r²SCAN predicts that SrNi2Sn2 (space group C2/m) (remark: elastically unstable) has a stiffness coefficient c46 of -31.8 GPa.
r²SCAN gives MnSc2Si2 (space group P4/mbm) a stiffness coefficient c11 of 173 GPa, a stiffness coefficient c12 of 33.6 GPa, a stiffness coefficient c13 of 69.4 GPa, a stiffness coefficient c33 of 196 GPa, a stiffness coefficient c44 of 101 GPa and a stiffness coefficient c66 of 93.3 GPa.
r²SCAN gives Cu3RhHf2 (space group P4mm) a small-sphere absorption in water over the 400–700 nm range of 9.7 μm²/μm³ and a small-sphere absorption in water over the 700–1350 nm range of 6.2 μm²/μm³.
r2SCAN+rVV10 predicts that TcLa6Cl10 (space group P1) has an average net Bader charge per La atom of 1.65 e, an average net Bader charge per Tc atom of -2.08 e and an average net Bader charge per Cl atom of -0.78 e.
r²SCAN gives IrCo2Fe (space group P4/mmm) an average Bader volume per Fe atom of 10.1 Å3, an average Bader volume per Co atom of 10.7 Å3 and an average Bader volume per Ir atom of 17.7 Å3.
r²SCAN predicts that Ru4YP2 (space group P42/mnm) has an electric field gradient Vzz at Y of -5.51 ×10²¹ V/m², a η of the EFG at Y of 0.83, an electric field gradient Vzz at Ru of -3.94 ×10²¹ V/m², a η of the EFG at Ru of 0.29, a Ru NQCC (absolute value) of 43.8 MHz and a position of the highest-frequency peak in the ruthenium NQR spectrum of 12.9 MHz.
r²SCAN predicts that Zn2Mg4La (space group P42/mnm) has a bare Drude plasma energy of 3.42 eV, a minimum unscreened plasma energy over polarizations of 3.26 eV, an energy of the lowest-lying plasmon of 11.42 eV, a plasmonic quality factor −ε1/ε2 at 633 nm of 0.97, a solar-weighted absorptance of an optically thick sample of 29 % and a T_lum (film thickness 10 nm) of 25 %.
r²SCAN gives TaRhAuZn (space group P4mm) a free-carrier plasma frequency of 5.33 eV, a square root of the mean-square Fermi velocity of 6.51 ×10⁵ m/s, a ρ0λ product of 11.8 ×10⁻¹⁶ Ω m², a lowest free-carrier plasma energy of 4.67 eV, a ħω_p (max) of 5.63 eV and a ρ0λ along the best axis of 9.89 ×10⁻¹⁶ Ω m².
GW (G0W0@r2SCAN) predicts that FeSbO2F2 (space group C2/c) has a calculated bandgap energy of 3.05 eV.
r²SCAN predicts that Pt6MnHf (space group P4/mmm) has a formation energy of -0.84 eV atom⁻¹.
r2SCAN+rVV10 gives SnAs2 (space group Pa-3) a Sn-5s N(EF) per eV per Sn atom of 0.15, a Sn-5p N(EF) per eV per Sn atom of 0.055, an As-4s N(EF) per eV per As atom of 0.019 and an As-4p N(EF) per eV per As atom of 0.29.
r²SCAN gives CsGaO2 (space group Cmce) a ΔE(VB1–VB2) of 0.00 eV.
r²SCAN predicts that CaLaNi10 (space group Pmmm) has an average Bader volume per Ca atom of 12.2 Å3, an average Bader volume per La atom of 19.1 Å3 and an average Bader volume per Ni atom of 13.3 Å3.
r²SCAN predicts that PtY4Se2S (space group P2/m) has a mean imaginary dielectric constant ε₂ due to interband transitions at wavelengths of 800 to 2500 nm of 20.
r²SCAN predicts that AlPt7Sr2P3 (space group I-4m2) has a number of electrons in occupied 5d states per Pt atom of 9.0, a mean energy of the filled platinum 5d states measured from the Fermi level of -3.79 eV, a number of electrons in occupied 3p states per Al atom of 2.1, a mean energy of the filled aluminum 3p states measured from the Fermi level of -5.02 eV, a number of electrons in occupied 3p states per P atom of 3.8 and a mean energy of the filled phosphorus 3p states measured from the Fermi level of -4.63 eV.
r2SCAN+rVV10 gives Bi2AlY5 (space group Pnma) a V/N of 28.7 Å^3/atom.